Simulation summary

crystal, symmetry, case, theory, remark, result
a-Ga-Zn-O (cation ratio Ga:Zn = 1:5), -, "Ga atom (bonded to 4 O at 1.79 to 1.94 Å) (the higher in coupling of 2 such), non-defective cell, melt-quench realization 2", HSE06 on r2SCAN geometries, "such values missed their lab check; a learned potential made the glass; the sign means little, as η is near 1", NQCC C_Q for Ga-71 -20.7 MHz
tantalum disilicide (TaSi2), P6222, "stacking fault in the (0001) plane, one half-crystal displaced by 1/6[2-1-10] relative to the other", PBEsol on r2SCAN geometries, the same calculation in r2SCAN missed its lab check, fault energy per unit area 347 mJ/m²
initially adsorbate-free TiN(100) slab with O added at an areal density of 2.8 nm⁻², -, "recoil ejection of TiO from the surface, entire TiO fragment knocked perpendicularly away from the surface, initially held by 5 Ti–N bonds with its Ti atom 1.65 Å lower than the highest atom, lateral cell area 0.71 nm², 0 K", r²SCAN, -, mean length of its Ti-N bonds to the surface (before the kick) 2.29 Å; Ti-O bond length within the group (before the kick) 1.65 Å; net Bader charge on the group before the kick 1.02 e; pre-kick Bader charge of the kicked Ti 1.93 e; average net atomic charge (Bader) per N atom bonded to it before the recoil is applied -1.69 e
gaseous WO2I, -, -, ωB97M-V//PBE0-D3(BJ), -, ground-state multiplicity 2